Simulation summary

- Zr$_4$AuAs [No. 124]: r2SCAN shear modulus of elasticity 59.1 GPa, modulus of elasticity in tension 154 GPa, Poisson's ratio 0.30, density ρ 8.60 g/cm3, K 129 GPa, universal anisotropy index A^U 0.28
- LaZnIn [P63/mmc]: r2SCAN shear modulus of elasticity 23.3 GPa, modulus of elasticity in tension 61.5 GPa, Poisson's ratio 0.32, density ρ 6.99 g/cm3, K 57.7 GPa, universal anisotropy index A^U 1.4
- LaRhP [I41md]: r2SCAN shear modulus of elasticity 39.6 GPa, modulus of elasticity in tension 107 GPa, Poisson's ratio 0.36, density ρ 7.35 g/cm3, K 123 GPa, universal anisotropy index A^U 0.05
- NZP-type BaZr$_4$(PO$_4$)$_6$: r2SCAN shear modulus of elasticity 45.9 GPa, modulus of elasticity in tension 110 GPa, Poisson's ratio 0.20, density ρ 3.40 g/cm3, K 55.3 GPa, universal anisotropy index A^U 1.1
- C$_{12}$H$_{13}$NO$_2$ [No. 4]: r²SCAN+rVV10 shear modulus of elasticity 5.2 GPa, modulus of elasticity in tension 13.2 GPa, Poisson's ratio 0.28, density ρ 1.35 g/cm3, K 9.7 GPa, universal anisotropy index A^U 0.49
- β-FeSi$_2$: r2SCAN shear modulus of elasticity 147 GPa, modulus of elasticity in tension 354 GPa, Poisson's ratio 0.20, density ρ 5.08 g/cm3, K 197 GPa, universal anisotropy index A^U 0.02 [experiment: Young's modulus 205 GPa, density 4.93 g/cm³ (298 K, pycnometric), bulk modulus 243.5 GPa]
- HfPd5 [Cmmm]: r2SCAN shear modulus of elasticity 73.6 GPa, modulus of elasticity in tension 195 GPa, Poisson's ratio 0.32, density ρ 12.6 g/cm3, K 185 GPa, universal anisotropy index A^U 0.53
- MnIr3 [P63/mmc]: r2SCAN shear modulus of elasticity 132 GPa, modulus of elasticity in tension 342 GPa, Poisson's ratio 0.30, density ρ 18.9 g/cm3, K 281 GPa, universal anisotropy index A^U 0.32